Computed values

formula & case & theory & length of the newly formed O–H bond in the product [Å] \\
\hline
bare α-quartz SiO2(0001), closed by siloxane bridges & etch step (*O)SiF3 + HF(g) → *OH + SiF4(g) (HF breaking the last Si-O back bond; once the site has reacted with 3 HF), 1.44 nm² cell & r²SCAN+rVV10 & 0.97 \\